| Crystal | System | Method | Remark | Result |
|---|---|---|---|---|
| F-43m SiGe containing 8.7×10²⁰ cm⁻³ of C_Ge defects (3.7% of Ge sites) | chemically ordered alloy, periodic neutral impurities, r2SCAN lattice of the undoped host, spin-orbit coupling neglected | HSE06 on r2SCAN geometries | this method missed its lab check; other states lie between the host-like edges | theoretical change in the band gap on doping (between the host-like band edges) -0.040 eV |
| SiH(CH3)3 + SiH2 → CH3SiH2SiH(CH3)CH3 (insertion, gas phase) | - | ωB97M-V//ωB97X-D3(BJ) | - | reaction enthalpy at 298 K -207.5 kJ/mol; Gibbs energy of reaction at 100 °C and 1 bar -156.1 kJ/mol; Gibbs energy of reaction at 200 °C and 1 bar -141.7 kJ/mol; Gibbs energy of reaction at 300 °C and 1 bar -127.3 kJ/mol; Gibbs energy of reaction at 400 °C and 1 bar -112.9 kJ/mol |
| thermal ALD of Rh on Rh(111) from Rh(acac)3, then chd | doses: 10 Pa for 2 s then 100 Pa for 10 s, with 5 s purges, acac: acetylacetonate, chd: 1,3-cyclohexadiene | a mean-field microkinetic model on rev-vdW-DF2 (worse than guessing on published processes) | this model missed its lab check; the model has no sink for the precursor's carbon, so any that stays limits growth; no growth of Rh, with solid C favoured; that may be false, as this functional puts deposition too far uphill; not yet steady | net Rh growth per cycle (200 °C) 0.015 atoms/nm² |
| stepped (000-1) surface of 4H-SiC (bilayer step height), all other surface sites capped by H | reaction GeH4(g) → GeH3* + H* (dissociative adsorption) at two neighbouring atoms of a step's edge (bare Si and bare Si), surface cell area 2.62 nm² | ωB97M-V//r2SCAN+rVV10 | r2SCAN+rVV10 missed its lab check on barriers; a barrierless path may exist; a spin crossing wasn't calculated; its electronic state is in doubt | reverse barrier 3.43 eV |
| TiC(100) (clean surface) | H2 adsorbed, 1.21 nm² surface unit cell | rev-vdW-DF2//r2SCAN+rVV10 | not checked against measurements | molecular adsorption energy (negative if bound) -0.13 eV |
| clean W(110) | reaction [C2H5O]* + MoCl5 → Cl* + [C2H5O]MoCl4* at a full inhibitor layer of ethanol (bound by EtOH → C2H5O* + ½ H2; 6.7 per nm²), less one molecule per cell,, 1.48 nm² surface unit cell | optB88-vdW//r2SCAN+rVV10 | not checked against measurements; from a constrained structure, not a true saddle; the reference layer relaxed to a lower form; the top may be a constrained point on the way into the layer | transition-state energy (relative to the separated reactants) -0.94 eV |
| pseudomorphic Al0.25Ga0.75N on GaN(0001) | N atom (bonded to 1 Al at 1.91 Å and 3 Ga at 1.95 to 1.96 Å; 3.9 Å from the defect's centre; 3.5 Å into the Al0.25Ga0.75N from the interface at the Ga face (0001) of GaN) at interstitial H (charge -1; 2.3 Å into the Al0.25Ga0.75N from the interface at the Ga face (0001) of GaN) in a stack | PBEsol ΔSCF on HSE06 geometries | atoms' shifts narrowly missed their lab check; one small model of the interface; the alloy is an ordered stand-in | core-level N 1s binding-energy shift (relative to the same atom without the defect) -0.27 eV; initial-state part of the N 1s shift (relative to the same atom without the defect) -0.26 eV; final-state (screening) part of the N 1s shift (relative to the same atom without the defect) -0.01 eV |
| CH2CCH2 adsorbed on the Al/Ir-terminated IrAl(110) surface | - | optB88-vdW//rev-vdW-DF2 | the same calculation in rev-vdW-DF2 missed its lab check | adsorption energy (negative if bound) -1.72 eV; formation energy (against CH4(g) and H2(g)) 2.93 eV |